We ran r²SCAN+rVV10 on amorphous 36.1Al$_{2}$O$_{3}$–49HfO$_{2}$–15SiO$_{2}$ (mol%) (remark: a learned potential made the glass) and found that its mass density (ρ) is 5.64 g cm⁻³.
When a-Al$_{0.5}$Hf$_{0.5}$O$_{1.407}$N$_{0.229}$ is calculated with r²SCAN+rVV10 (remark: a learned potential made the glass), the mass density (ρ) is 7.039 g cm⁻³, the modulus of elasticity in tension is 168.787 GPa, the ⟨CN_cation⟩ is 5.444, the bond length (mean) is 1.996 angstrom and the formation energy is -3.188 eV per atom.
We ran r²SCAN+rVV10 on amorphous 83.1HfO$_{2}$–9.3Ta$_{2}$O$_{5}$–7.7ZrO$_{2}$ (mol%) (remark: a learned potential made the glass) and found that its mass density (ρ) is 9.02 g cm⁻³.
We ran r²SCAN+rVV10 on a-La$_{0.61}$Si$_{0.3}$Hf$_{0.09}$O$_{0.883}$N$_{0.541}$ (remark: a learned potential made the glass) and found that its mass density (ρ) is 5.838 g cm⁻³, its modulus of elasticity in tension is 83.243 GPa, its ⟨CN_cation⟩ is 5.704, its bond length (mean) is 2.314 angstrom and its formation energy is -2.746 eV per atom.
When Co$_{47}$B$_{27}$Fe$_{13}$Hf$_{13}$ metallic glass is calculated with r²SCAN (remark: a learned potential made the glass), the mass density (ρ) is 9.47 g cm⁻³.
When amorphous 43.3ZnO–39.8SnO$_{2}$–17Ga$_{2}$O$_{3}$ (mol%) is calculated with r²SCAN+rVV10 (remark: a learned potential made the glass), the mass density (ρ) is 5.946 g cm⁻³, the modulus of elasticity in tension is 118.305 GPa, the ⟨CN_cation⟩ is 4.915, the bond length (mean) is 1.994 angstrom and the formation energy is -1.779 eV per atom.
We ran r²SCAN+rVV10 on a-As$_{33}$Sb$_{32}$Te$_{35}$ (remark: a learned potential made the glass) and found that its mass density (ρ) is 5.67 g cm⁻³.
We ran r²SCAN+rVV10 on amorphous 51SiO$_{2}$–25GeO$_{2}$–24SrO (mol%) (remark: a learned potential made the glass) and found that its mass density (ρ) is 3.324 g cm⁻³, its modulus of elasticity in tension is 63.841 GPa, its ⟨CN_cation⟩ is 4.773, its bond length (mean) is 1.994 angstrom and its formation energy is -2.740 eV per atom.